rearranged form of amorphous Si3N4 with F and NH, one impact of a neutral 50 eV Ar atom, incident at 30° from the normal, on a line that passes 0.63 Å from N 1.0 Å below the top and 1.27 Å from H 0.8 Å below the top, slab at 0 K, at the moment of the greatest force on the projectile | RPBE on r2SCAN geometries (remark: not checked against measurements; one trajectory, not a mean; a learned potential made the glass) | E_pot relative to the resting slab plus the isolated projectile 14.24 eV
pristine monoclinic HfO2(-111), one impact of a neutral 25 eV Ar atom, 30° off-normal incidence, trajectory 0.55 Å from Hf 1.2 Å beneath the top and 1.68 Å from O 0.6 Å beneath the top, 0 K substrate, at the instant the projectile feels the largest force | r2SCAN (remark: not checked against measurements; one trajectory, not a mean) | E_pot relative to the resting slab plus the isolated projectile 19.02 eV
bare Si(100), with buckled dimers (p(2×2)), one impact of a neutral 75 eV Ar atom, incident along the normal, aimed at a point 0.1 Å from the middle of the widest gap between the top atoms, on a line that passes 2.00 Å from Si 1.4 Å below the top and 0.10 Å from Si 2.7 Å below the top, slab at 0 K, at the moment of the greatest force on the projectile | r2SCAN+rVV10 on r2SCAN geometries (remark: not checked against measurements; one trajectory, not a mean) | E_pot relative to the resting slab plus the isolated projectile 33.96 eV
non-crystalline Al2O3 with F, in reconstructed form, one impact of a neutral 35 eV Ar atom, normal incidence, aim point 0.1 Å from the highest-lying Al, line–atom distances 0.84 Å (F, 1.3 Å above top) and 0.10 Å (Al, at top), 0 K slab, at the peak of the force on the projectile | r2SCAN+rVV10 on r2SCAN geometries (remark: not checked against measurements; one trajectory, not a mean; a learned potential made the glass) | E_pot relative to the resting slab plus the isolated projectile 8.79 eV
α-quartz SiO2(0001) with 9.7 geminal silanols per nm², after adding 5.6 HCl per nm², one impact of a neutral 25 eV Ar atom, polar angle 0°, aim 0.1 Å from highest Si, trajectory clearing Cl at 0.6 Å above the top by 1.22 Å and Si at 1.1 Å below the top by 0.10 Å, T_slab = 0 K, at F_max on the projectile | PBEsol on r2SCAN geometries (remark: not checked against measurements; one trajectory, not a mean) | E_pot relative to the resting slab plus the isolated projectile 7.06 eV